Simulation summary

* Ni2Cu3In5 (Cm): HISS density of electronic states g(E) within roughly 0.4 eV on either side of the Fermi level 0.235 states/eV per atom